Simulation summary

Crystal	Case	Theory	Remark	Etch product desorption energy [eV]
chlorinated m-HfO2(-111), Cl areal density 9.2 × 10¹⁴ cm⁻²	reaction Hf(TMEDA)* + 4 Cl* → Hf vacancy + HfCl4(TMEDA)(g) (TMEDA = tetramethylethylenediamine) at a top Hf atom (originally bonded to 4 O and 3 Cl), cell area 1.31 nm²	rev-vdW-DF2//r2SCAN+rVV10	not checked against measurements; includes the strain of a crowded layer; may include a rearrangement of the surface	1.30
non-crystalline AlF3	reaction Al(acac)3* → Al vacancy + Al(acac)3(g) at a top Al atom (originally bonded to 5 F), cell area 1.39 nm²	ωB97M-V//r2SCAN+rVV10	not checked against measurements; a state may be metastable; crowded by its periodic images; one site of one small amorphous model	3.46